First-principles data

Q: What does r2SCAN give for O vacancy with 2 added F atoms near the amorphous Al2O3/amorphous In3GaZn2O8 interface (a-In3GaZn2O8 side of interface 1, d = 2.6 Å) (remark: one site in one model; the defect moves or rebonds away from this site; a lower structure may be missing; not checked against measurements)?
A: The passivation reaction energy (negative if exothermic) exchanging atoms with F2 molecules (Fermi level at mid-gap of amorphous In3GaZn2O8) is -6.72 eV and the passivation reaction energy (negative if exothermic) from 2 HF, releasing H2 (Fermi level at mid-gap of amorphous In3GaZn2O8) is -1.08 eV.

Q: What does HISS give for an O vacancy with added 2 F near the interface of SiO2 on Si(001) (model 2) (0.2 Å into the amorphous SiO2 from interface 1) (remark: one site in one model; not checked against measurements)?
A: The passivation reaction energy (negative if exothermic) exchanging atoms with F2 molecules (Fermi level at mid-gap of Si) is -9.31 eV and the passivation reaction energy (negative if exothermic) from 2 HF, releasing H2 (Fermi level at mid-gap of Si) is -3.23 eV.

Q: What does r2SCAN give for O vacancy with 2 added F atoms near the amorphous Al2O3/amorphous InGaZn4O7 interface (a-Al2O3 side of interface 1, d = 0.2 Å) (remark: one site in one model; a nearby site is lower; a lower state of another sort isn't counted; a lower structure may be missing; not checked against measurements)?
A: The passivation reaction energy (negative if exothermic) exchanging atoms with F2 molecules (Fermi level at mid-gap of amorphous InGaZn4O7) is -6.28 eV and the passivation reaction energy (negative if exothermic) from 2 HF, releasing H2 (Fermi level at mid-gap of amorphous InGaZn4O7) is -0.65 eV.

Q: What does r2SCAN give for O vacancy with 2 added F atoms near the amorphous HfO2/amorphous InGa3Zn2O8 interface (a-HfO2 side of interface 2, d = 0.1 Å) (remark: one site in one model; the defect moves or rebonds away from this site; a lower structure may be missing; not checked against measurements)?
A: The passivation reaction energy (negative if exothermic) exchanging atoms with F2 molecules (Fermi level at mid-gap of amorphous InGa3Zn2O8) is -5.19 eV and the passivation reaction energy (negative if exothermic) from 2 HF, releasing H2 (Fermi level at mid-gap of amorphous InGa3Zn2O8) is 0.45 eV.

Q: What does HISS give for model 2 of the a-SiO2/a-InGaZnO4 interface with a nearby O vacancy and added F (a-SiO2 side of interface 2, d = 5.7 Å) (remark: one site in one model; not checked against measurements)?
A: The passivation reaction energy (negative if exothermic) exchanging atoms with F2 molecules (Fermi level at mid-gap of amorphous InGaZnO4) is -4.81 eV and the passivation reaction energy (negative if exothermic) from HF, releasing 1/2 H2 (Fermi level at mid-gap of amorphous InGaZnO4) is -1.77 eV.

Task: estimate the r2SCAN result for the oxygen vacancy after F addition in the near-interface region of Al2O3 (amorphous) on In2O3(001) (bixbyite) (in the bixbyite In2O3 region, d = 7.3 Å from interface 1) (remark: one site in one model; not checked against measurements).
Answer: passivation reaction energy (negative if exothermic) exchanging atoms with F2 molecules (Fermi level at mid-gap of bixbyite In2O3) -4.13 eV and passivation reaction energy (negative if exothermic) from HF, releasing 1/2 H2 (Fermi level at mid-gap of bixbyite In2O3) -1.32 eV

Q: What does r2SCAN give for an O vacancy with added 2 F near the interface of amorphous Al2O3 on amorphous InGaZnO4 (1.4 Å into the amorphous Al2O3 from interface 2) (remark: one site in one model; a nearby site is lower; a lower state of another sort isn't counted; a lower structure may be missing; not checked against measurements)?
A: The passivation reaction energy (negative if exothermic) exchanging atoms with F2 molecules (Fermi level at mid-gap of amorphous InGaZnO4) is -6.51 eV and the passivation reaction energy (negative if exothermic) from 2 HF, releasing H2 (Fermi level at mid-gap of amorphous InGaZnO4) is -0.88 eV.

Q: What does HISS give for an O vacancy with added F near the interface of amorphous Al2O3 on β-Ga2O3(-201) (1.1 Å into the β-Ga2O3 from interface 1) (remark: one site in one model; not checked against measurements)?
A: The passivation reaction energy (negative if exothermic) exchanging atoms with F2 molecules (Fermi level at mid-gap of β-Ga2O3) is -4.89 eV and the passivation reaction energy (negative if exothermic) from HF, releasing 1/2 H2 (Fermi level at mid-gap of β-Ga2O3) is -1.85 eV.

Q: What does r2SCAN give for O-deficient site (V_O) with added F close to the a-HfO2/a-InGaZnO4 interface (a-InGaZnO4 side of interface 1, d = 0.8 Å) (remark: one site in one model; a nearby site is lower; a lower state of another sort isn't counted; includes a wider rearrangement of the stack; a lower structure may be missing; not checked against measurements)?
A: The passivation reaction energy (negative if exothermic) exchanging atoms with F2 molecules (Fermi level at mid-gap of amorphous InGaZnO4) is -2.49 eV and the passivation reaction energy (negative if exothermic) from HF, releasing 1/2 H2 (Fermi level at mid-gap of amorphous InGaZnO4) is 0.33 eV.

Task: estimate the r2SCAN result for an N DB (two Si backbonds) + F near the Si4O5N2/Si(001) interface (a-Si4O5N2 side of interface 2, d = 4.5 Å) (remark: one site in one model; the site was built around H, so may be tight; a lower structure may be missing; not checked against measurements).
Answer: passivation reaction energy (negative if exothermic) exchanging atoms with F2 molecules (Fermi level at mid-gap of Si) -1.05 eV and passivation reaction energy (negative if exothermic) from HF, releasing 1/2 H2 (Fermi level at mid-gap of Si) 1.77 eV

Q: What does r2SCAN give for a trivalent silicon defect (bonded to two Si and one O) capped with F near the (001) Si/HfO2 interface (top interface HfO2/Si(001), no. 1, 0.5 Å on the Si side) (remark: one site in one model; the site was built around H, so may be tight; a lower structure may be missing; not checked against measurements)?
A: The passivation reaction energy (negative if exothermic) exchanging atoms with F2 molecules (Fermi level at mid-gap of Si) is -5.39 eV and the passivation reaction energy (negative if exothermic) from HF, releasing 1/2 H2 (Fermi level at mid-gap of Si) is -2.58 eV.

Task: estimate the HISS result for O-deficient site (V_O) with added F close to the a-HfO2/a-In3GaZn2O8 interface (a-HfO2 side of interface 1, d = 2.0 Å) (remark: one site in one model; a lower structure may be missing; not checked against measurements).
Answer: passivation reaction energy (negative if exothermic) exchanging atoms with F2 molecules (Fermi level at mid-gap of amorphous In3GaZn2O8) -2.69 eV and passivation reaction energy (negative if exothermic) from HF, releasing 1/2 H2 (Fermi level at mid-gap of amorphous In3GaZn2O8) 0.35 eV